{"compound": "Cu(P(CH3)3)(acac) adsorbed on Al-terminated θ-CuAl2(001) precovered with 21.9 Cu per nm²", "system": "1.83 nm² cell, acac: acetylacetonate", "method": "r2SCAN+rVV10//rev-vdW-DF2", "remark": "the same calculation in rev-vdW-DF2 missed its lab check on clean surfaces; the surface itself rearranges; a bond is so stretched that an adsorbate may be little more than its pieces; the layer rearranges into a lower form than its reference; an adsorbed state may be short-lived; it may split as it lands; the layer is metastable; the clean surface was searched harder than the layer", "change in adsorption energy relative to the clean surface (positive = weaker binding) [eV]": 0.37}
{"compound": "NH-precovered Rh(211) (7.9 NH per nm²) with adsorbed RhCl(PF3)2", "system": "1.78 nm² cell", "method": "r2SCAN+rVV10//rev-vdW-DF2", "remark": "the same calculation in rev-vdW-DF2 missed its lab check on clean surfaces; an adsorbed state may be short-lived; it may split as it lands; a bond is so stretched that an adsorbate may be little more than its pieces; the slab's lower magnetic state isn't used", "change in adsorption energy relative to the clean surface (positive = weaker binding) [eV]": 2.19}
{"compound": "Al(C2H5)3 adsorbed on Al-terminated RuAl(100) precovered with 3.1 (Cp) per nm²", "system": "1.61 nm² cell", "method": "RPBE//rev-vdW-DF2", "remark": "the same calculation in rev-vdW-DF2 missed its lab check on clean surfaces; the clean surface's cell may differ in width; it binds differently on the clean surface", "change in adsorption energy relative to the clean surface (positive = weaker binding) [eV]": 0.70}
{"compound": "SiH3Cl adsorbed on the Ru/Si-terminated (110) facet of RuSi with CsCl-type structure at an O precoverage of 13.4 per nm²", "system": "0.97 nm² cell", "method": "optB88-vdW//rev-vdW-DF2", "remark": "the same calculation in rev-vdW-DF2 missed its lab check on clean surfaces; the surface itself rearranges; the layer rearranges into a lower form than its reference; it may split as it lands; an adsorbed state may be short-lived; the layer has a lower arrangement that the search missed; may include a further rebuilding of the surface; it binds differently on the clean surface", "change in adsorption energy relative to the clean surface (positive = weaker binding) [eV]": 1.06}
{"compound": "adsorbed N atom on the (110) surface of Mo precovered with 1.7 C6H5C2H5 per nm²", "system": "1.75 nm² cell, PhEt: ethylbenzene", "method": "r2SCAN+rVV10//rev-vdW-DF2", "remark": "the same calculation in rev-vdW-DF2 missed its lab check on clean surfaces; the search may have missed a lower arrangement of the layer; the clean surface's cell may differ in width", "change in adsorption energy relative to the clean surface (positive = weaker binding) [eV]": -0.10}
{"compound": "CH2OH adsorbate on the Ru(0001) slab with a pre-existing adlayer of 1.9 Cp rings/nm²", "system": "1.59 nm² cell", "method": "optB88-vdW//rev-vdW-DF2", "remark": "the same calculation in rev-vdW-DF2 missed its lab check on clean surfaces; the clean surface's cell may differ in width", "change in adsorption energy relative to the clean surface (positive = weaker binding) [eV]": 0.15}
{"compound": "H2 adsorbed on Co/Si-terminated CoSi(100) precovered with 17.9 H per nm²", "system": "1.17 nm² cell", "method": "r2SCAN+rVV10//rev-vdW-DF2", "remark": "the same calculation in rev-vdW-DF2 missed its lab check on clean surfaces; the slab's lower magnetic state isn't used; it binds differently on the clean surface", "change in adsorption energy relative to the clean surface (positive = weaker binding) [eV]": 0.77}
{"compound": "NiCp(NO) adsorbed on Si-terminated NiSi2(111) precovered with 5.2 I per nm²", "system": "1.15 nm² cell", "method": "RPBE//rev-vdW-DF2", "remark": "the same calculation in rev-vdW-DF2 missed its lab check on clean surfaces; an adsorbed state may be short-lived; it binds differently on the clean surface", "change in adsorption energy relative to the clean surface (positive = weaker binding) [eV]": 1.55}
{"compound": "Ni(dmap)2 adsorbed on Al/Ni-terminated NiAl(110) precovered with 1.8 dmap per nm²", "system": "1.64 nm² cell, dmap: 1-dimethylamino-2-propoxide", "method": "RPBE//rev-vdW-DF2", "remark": "the same calculation in rev-vdW-DF2 missed its lab check on clean surfaces; the search may have missed a lower arrangement of the layer; the clean surface was searched harder than the layer; it binds differently on the clean surface", "change in adsorption energy relative to the clean surface (positive = weaker binding) [eV]": 0.85}
{"compound": "atomic Si adsorbed on Ni-terminated δ-Ni2Si(100) (axes b < a < c) precovered with 15.3 Si per nm²", "system": "1.05 nm² cell", "method": "optB88-vdW//rev-vdW-DF2", "remark": "the same calculation in rev-vdW-DF2 missed its lab check on clean surfaces; the surface itself rearranges", "change in adsorption energy relative to the clean surface (positive = weaker binding) [eV]": 0.78}
{"compound": "N2H4 adsorbed on Ir(111) precovered with 1.9 (EtCp) per nm²", "system": "1.61 nm² cell", "method": "RPBE//rev-vdW-DF2", "remark": "the same calculation in rev-vdW-DF2 missed its lab check on clean surfaces; the clean surface's cell may differ in width", "change in adsorption energy relative to the clean surface (positive = weaker binding) [eV]": 0.22}
{"compound": "Ni(tmeda)Cl2 adsorbed on Ni/Si-terminated NiSi(111) precovered with 3.9 I per nm²", "system": "1.54 nm² cell, tmeda: tetramethylethylenediamine", "method": "r2SCAN+rVV10//rev-vdW-DF2", "remark": "the same calculation in rev-vdW-DF2 missed its lab check on clean surfaces; it may split as it lands; may be bound too weakly, as this method favours another spin; it binds differently on the clean surface", "change in adsorption energy relative to the clean surface (positive = weaker binding) [eV]": 0.81}